DFT results

We ran r2SCAN+rVV10 on amorphous La36Si34Al30 oxynitride with 15% N (remark: a learned potential made the glass) and found that its high-frequency dielectric constant is 3.36 and its ε_static is 14.1. We ran r2SCAN+rVV10 on amorphous Zr82Sc18 oxide (remark: a learned potential made the glass) and found that its high-frequency dielectric constant is 4.73 and its ε_static is 24.4. We ran r2SCAN+rVV10 on glassy silicon boron oxide (B/(Si+B) = 0.48) (remark: a learned potential made the glass; the cells have voids) and found that its high-frequency dielectric constant is 2.11 and its ε_static is 3.48. We ran r2SCAN+rVV10 on glassy Te-Ge-Se (34 at.% Ge and 29 at.% Se, balance Te) (remark: a learned potential made the glass) and found that its high-frequency dielectric constant is 11.9 and its ε_static is 19.5. We ran r2SCAN+rVV10 on glassy aluminum boron oxide (Al₀.₅₄B₀.₄₆O₁.₅) (remark: a learned potential made the glass) and found that its high-frequency dielectric constant is 2.52 and its ε_static is 6.51. When amorphous Si61Sr39 oxide is calculated with r2SCAN+rVV10 (remark: a learned potential made the glass), the high-frequency dielectric constant is 2.59 and the ε_static is 7.97. When amorphous Si50B22Na18Al10 oxide is calculated with r2SCAN+rVV10 (remark: a learned potential made the glass), the high-frequency dielectric constant is 2.18 and the ε_static is 4.96. When glassy HfAlON (28.2 at.% Hf, 12.1 at.% Al, 29.8 at.% O and 29.8 at.% N) is calculated with r2SCAN+rVV10 (remark: a learned potential made the glass), the high-frequency dielectric constant is 5.41 and the ε_static is 22.3. When glassy Ge-Se-Te (36 at.% Se and 28 at.% Te, balance Ge) is calculated with r2SCAN+rVV10 (remark: a learned potential made the glass), the high-frequency dielectric constant is 10.7 and the ε_static is 17.9. When amorphous Sb46S54 is calculated with r2SCAN+rVV10 (remark: a learned potential made the glass), the high-frequency dielectric constant is 9.41 and the ε_static is 21.2. We ran r2SCAN+rVV10 on amorphous Ge36As18Te46 (remark: a learned potential made the glass) and found that its high-frequency dielectric constant is 17.4 and its ε_static is 28.0. When glassy SiAlON (37 at.% Si, 1.9 at.% Al, 29.3 at.% O and 31.7 at.% N) is calculated with r2SCAN+rVV10 (remark: a learned potential made the glass), the high-frequency dielectric constant is 3.20 and the ε_static is 6.42. When glassy aluminum silicon magnesium strontium oxide (Si/(Al+Si+Mg+Sr) = 0.26, Mg/(Al+Si+Mg+Sr) = 0.19, Sr/(Al+Si+Mg+Sr) = 0.14) is calculated with r2SCAN+rVV10 (remark: a learned potential made the glass), the high-frequency dielectric constant is 2.64 and the ε_static is 7.97. We ran r2SCAN+rVV10 on glassy SiC (mass density 2.539 g cm⁻³) (remark: a learned potential made the glass; the glass is under strong stress) and found that its high-frequency dielectric constant is 7.95 and its ε_static is 13.0. We ran r2SCAN+rVV10 on glassy silicon barium oxide (Ba/(Si+Ba) = 0.4) (remark: a learned potential made the glass) and found that its high-frequency dielectric constant is 2.72 and its ε_static is 9.58. We ran r2SCAN+rVV10 on glassy silicon phosphorus aluminum oxide (P/(Si+P+Al) = 0.23, Al/(Si+P+Al) = 0.22) (remark: a learned potential made the glass) and found that its high-frequency dielectric constant is 2.16 and its ε_static is 4.19.